Formula  Symmetry  System  Theory  Remark  Result
LaYAuZn  F-43m, No. 216  -  optB88-vdW  -  DOS within ~0.4 eV of EF 0.958 states/eV per atom
AgGa2Al5  C2/m, No. 12  substitutional Pt on the Ag site, 1/4 substitution  r²SCAN  -  DOS within ~0.4 eV of EF 0.325 states/eV per atom
Ti3Nb2Al2C3  R-3m, No. 166  neutral C monovacancy (next to 3 Nb and 3 Ti), 40-site supercell  PBEsol  -  DOS within ~0.4 eV of EF 0.420 states/eV per atom
UCu2As2  P-3m1, No. 164  -  OFR2  -  DOS within ~0.4 eV of EF 0.595 states/eV per atom; spin polarization near EF 85.70 %; largest on-site spin moment 2.010 Bohr magnetons
fluorite-type PtSn2  -  substitutional Au on the Pt site, 1/8 substitution  r²SCAN  -  DOS within ~0.4 eV of EF 0.348 states/eV per atom
Pt3Cu2Al10  I4/mmm, No. 139  neutral H interstitial defect, 30-site supercell  r2SCAN+SOC  -  DOS within ~0.4 eV of EF 0.324 states/eV per atom
Mg4La2NiAu  Amm2, No. 38  neutral La self-interstitial, 32-site supercell  PBEsol  -  DOS within ~0.4 eV of EF 0.660 states/eV per atom
purple plague (AuAl2)  Fm-3m, No. 225  substitutional Hf on the Au site, 25% Hf substitution  LDA (VWN)  doubtful: the k-mesh, or the interpolation on it, may be too coarse  DOS within ~0.4 eV of EF 0.404 states/eV per atom
Mn3CoSi4  R3, No. 146  substitutional Zn on the Co site, 1/4 substitution  PBEsol  -  DOS within ~0.4 eV of EF 0.773 states/eV per atom; spin polarization near EF -4.29 %; total magnetic moment per cell 6.278 Bohr magnetons; largest on-site spin moment 0.729 Bohr magnetons
LaAl4  I4/mmm, No. 139  -  BEEF-vdW  -  DOS within ~0.4 eV of EF 0.512 states/eV per atom
V2MoCr  Fm-3m, No. 225  neutral vanadium monovacancy, 32-site supercell  r²SCAN  -  DOS within ~0.4 eV of EF 0.934 states/eV per atom
Sr2RuPt3Ge4  P-4m2, No. 115  neutral Sr on the Pt site (5-fold site), 30-site supercell  HSE12  -  DOS within ~0.4 eV of EF 0.267 states/eV per atom
Sc2Al3Ge2  C2/m, No. 12  -  LDA  -  DOS within ~0.4 eV of EF 0.300 states/eV per atom
Zr3Nb5C4N4  P1, No. 1  -  r²SCAN  -  DOS within ~0.4 eV of EF 0.304 states/eV per atom
Ir2Si  Pnma, No. 62  substitutional Ru on the Ir site (site 1 of 2), 1/16 substitution  HSE06  -  DOS within ~0.4 eV of EF 0.295 states/eV per atom
Cu2SnTe3  Cm, No. 8  substitutional Ir on the Sn site, 1/5 substitution  r2SCAN+SOC  -  DOS within ~0.4 eV of EF 0.276 states/eV per atom